When a C atom (in C2H6B; bonded to 3 H and B; one of 2 alike) of reacted BMe3 (split into C2H6B (on Si) and CH3 (on Si)) on pristine p(2×2)-reconstructed Si(100) with buckled dimers (areal coverage of 0.85 per square nanometer) is calculated with r²SCAN on r²SCAN+rVV10 geometries (remark: other products may be lower), the Bader charge on C in the ground state is -0.73 e, the final-state Bader charge of C, including the core-hole charge is -1.42 e and the adsorbate's uptake of Bader electrons in response to core ionisation (overstates the charge transfer) is 0.34. We ran r²SCAN on r²SCAN+rVV10 geometries on a C atom (in CH3O; bonded to 3 H and O) of reacted SiPh(OMe)3 (split into C8H11O2Si (on O) and CH3O (on Si)) on dried amorphous SiO2, with strained, exposed Si and 1.4 free OH per nm² (coverage 0.69 per nm²) (remark: one small patch, and a learned potential made the glass; the surface is metastable, as it has a lower form; other products may be lower) and found that its Bader charge on C in the ground state is 0.50 e, its final-state Bader charge of C, including the core-hole charge is -0.57 e and its adsorbate's uptake of Bader electrons in response to core ionisation (overstates the charge transfer) is 0.10.